Calculated properties

PBEsol gives rhombohedral RuLa2Ca (R-3m) an electronic DOS in a window of about ±0.2 eV centered on the Fermi energy of 0.730 states/eV per atom, a Fermi velocity averaged over the Fermi surface of 2.706 10⁵ m/s, a Hill shear modulus of 11.67 GPa, a Hill Young's modulus E_H of 30.33 GPa, a stiffness matrix element C11 of 53.25 GPa and a stiffness matrix element C12 of 18.41 GPa.
rSCAN predicts that tetragonal AlYSi (P4/nmm) has an electronic DOS in a window of about ±0.2 eV centered on the Fermi energy of 0.469 states/eV per atom.
sX-LDA gives A15 SnNb3 (uniaxial [111] strain of -2%) an electronic DOS in a window of about ±0.2 eV centered on the Fermi energy of 1.115 states/eV per atom.
PBEsol+SOC gives orthorhombic TiSc3N4 (Cmmm) an electronic DOS in a window of about ±0.2 eV centered on the Fermi energy of 0.181 states/eV per atom.
HSE12s predicts that Ti4MoRu3 (P4/mmm) has an electronic DOS in a window of about ±0.2 eV centered on the Fermi energy of 0.458 states/eV per atom.
PBEsol gives rhombohedral Ga3InAs2Sb2 (R3m) an electronic DOS in a window of about ±0.2 eV centered on the Fermi energy of 0.034 states/eV per atom.
WC gives hexagonal InNi2Al (P63/mmc) an electronic DOS in a window of about ±0.2 eV centered on the Fermi energy of 0.441 states/eV per atom.
revTPSS predicts that trigonal ZrTi2HfN4 (P3m1) has an electronic DOS in a window of about ±0.2 eV centered on the Fermi energy of 0.341 states/eV per atom.
MS-PBEl gives tetragonal RhSrSi6 (P4/mmm) an electronic DOS in a window of about ±0.2 eV centered on the Fermi energy of 0.163 states/eV per atom.
r²SCAN+rVV10 predicts that hexagonal InAg5 (P-62m) has an electronic DOS in a window of about ±0.2 eV centered on the Fermi energy of 0.258 states/eV per atom.
rVV10 predicts that monoclinic VHfCa2Sb4 (P2/m) has an electronic DOS in a window of about ±0.2 eV centered on the Fermi energy of 0.575 states/eV per atom, a spin polarisation in the vicinity of the Fermi level of 61.15 % and a maximum spin magnetic moment on a single atom of 1.735 μ_B.
r²SCAN+D3(BJ) gives monoclinic Zr2SSe2Te (Cm) (ε = -1.5% along [010], all other strain components zero) an electronic DOS in a window of about ±0.2 eV centered on the Fermi energy of 0.080 states/eV per atom, an elastic strain energy of 2.076 meV per atom and an axial stress under uniaxial loading (tensile positive) of -1.583 GPa.
r²SCAN+SOC predicts that Cr5Al (P4/mmm) (remark: doubtful) has an electronic DOS in a window of about ±0.2 eV centered on the Fermi energy of 0.165 states/eV per atom, a maximum spin magnetic moment on a single atom of 2.787 μ_B and a largest orbital moment magnitude on any atom of 0.011 μ_B.
PBEsol predicts that cubic SnCuPdLu (F-43m) (lattice fixed to that of ScPdCuSn) has an electronic DOS in a window of about ±0.2 eV centered on the Fermi energy of 0.317 states/eV per atom and a Fermi velocity averaged over the Fermi surface of 6.387 10⁵ m/s.
LDA gives cubic RuWTa2 (Fm-3m) (remark: doubtful) an electronic DOS in a window of about ±0.2 eV centered on the Fermi energy of 0.472 states/eV per atom and a Fermi velocity averaged over the Fermi surface of 3.330 10⁵ m/s.
LDA (VWN) predicts that Sc3AuZn3Si2 (P-62m) has an electronic DOS in a window of about ±0.2 eV centered on the Fermi energy of 0.257 states/eV per atom.